crystal  space group  system  observed  theory  remark  heat of formation [eV atom⁻¹]
W-Mo compound W₄Mo  Fmmm, orthorhombic  -  -  SevenNet-l3i5 (machine-learned potential)  -  -0.02
lutetium scandium sulfide (LuSc₃S₄)  Pm3̄m, cubic  -  -  DFT (PBE)  -  -1.87
gamma-GaSe  -  sheet, 1L  -  PET-OMAD-S+D3(BJ) (machine-learned potential)  -  -0.43
tungsten molybdenum telluride (WMoTe₄)  Pmma, orthorhombic  -  -  r2SCAN meta-GGA  doubtful: it includes the strain energy of another functional's geometry  -0.18
hafnium zirconium tantalum selenide (HfZrTaSe₆)  Cm, monoclinic  sheet, 1L  -  PBE+D3(BJ)  -  -1.02
W-Al-Bi compound WAlBi  I4mm, tetragonal  -  -  PET-MAD-S 1.6 (machine-learned potential)  -  0.55
HfZrTiGeO₈  I4̄, tetragonal  -  -  r2SCAN meta-GGA  doubtful: it includes the strain energy of another functional's geometry  -3.23
Na₂AlInSi₄O₁₂  C2, monoclinic  -  -  DFT (PBE)  -  -2.56
MnP-type NiSi  -  -  formation enthalpy -89.6 kJ/mol (298 K)  DFT (PBE)  doubtful: it includes the strain energy of another functional's geometry  -0.46
InGa₂B₂P₅  I4̄m2, tetragonal  -  -  MACE-MPA-0 (machine-learned potential)  -  -0.12
In₅Ga₃Te₂Se₂S₄  P3m1, trigonal  -  -  PET-OMAD-S+D3(BJ) (machine-learned potential)  -  -0.44
Cd₂AsPSe₆  R3, rhombohedral  -  -  optB88-vdW  -  -0.25
hafnium titanium selenide (HfTiSe₄)  P3̄m1, trigonal  -  -  LAK  doubtful: it includes the strain energy of another functional's geometry  -1.31
Cs2AgVO4  Cmc21  -  -  DFT (PBEsol)  -  -1.87
HfSiC₂  P3m1, trigonal  -  -  MACE-MPA-0+D3(BJ) (machine-learned potential)  -  -0.08
thallium indium sulfide (TlIn₃S₄)  I4̄2m, tetragonal  -  -  vdW-DF  -  -0.49
hafnium titanium nitride (HfTi₃N₄)  C2/m, monoclinic  -  -  DFT (PBEsol)  -  -1.89
HfTiAs2Br2  Pm  sheet, 1 layer  -  MACE-MPA-0+D3(BJ) (machine-learned potential)  -  -0.77
SbTaO₄  Pnna, orthorhombic  -  -  DFT (PBE)  -  -2.22
Fe-Pd-Sn-Pb compound FePdSn₃Pb  C2, monoclinic  -  -  DFT (PBEsol)  -  -0.12
Bi₄Sb₄S₆Te₅Se  Pm, monoclinic  -  -  MACE-MPA-0+D3(BJ) (machine-learned potential)  -  -0.33
In₈SeS₇  Cm, monoclinic  -  -  DFT (PBEsol)  -  -0.54
Ga₆Te₄SeS  Cm, monoclinic  -  -  r2SCAN+D3(BJ)  -  -0.50
K₂ReI₄Cl₂  I4/mmm, tetragonal  -  -  AM05  doubtful: it includes the strain energy of another functional's geometry  -0.83